Simulation summary

We ran r2SCAN+rVV10 on the reaction O-H* + Hf(NEtMe)4 → O-Hf(NEtMe)3* + HNEtMe (Hf(NEtMe)4 = tetrakis(ethylmethylamido)hafnium) at a full inhibitor layer of ethanol (bound by EtOH + OH* → C2H5O* + H2O; 5.9 per nm²), less one molecule per cell, on a-HfO₂ (6.7 OH/nm²) (simulation cell cross-section 1.19 nm²) (remark: one patch of a glass that a learned potential made) and found that its Bader charge of the reacting O atom at the transition state is -1.33 e, its Bader charge of the reacting H atom at the transition state is 0.53 e, its Bader charge of the reacting Hf atom at the transition state is 2.46 e and its Bader charge of the reacting N atom at the transition state is -1.25 e.
We ran r2SCAN+rVV10 on the reaction [C6H5O3P]H* + MoO2Cl2 → [C6H5O3P]MoO2Cl* + HCl at a full inhibitor layer of phenylphosphonic acid (bound by PhPO3H2 + OH* → PC6H6O3* + H2O; 3.4 per nm²), less one molecule per cell, on a-SiO₂ (4.1 OH/nm²) (simulation cell cross-section 1.45 nm²) (remark: one patch of a glass that a learned potential made; the slab has a lower form) and found that its Bader charge of the reacting O atom at the transition state is -1.45 e, its Bader charge of the reacting H atom at the transition state is 0.58 e, its Bader charge of the reacting Mo atom at the transition state is 2.61 e and its Bader charge of the reacting Cl atom at the transition state is -0.66 e.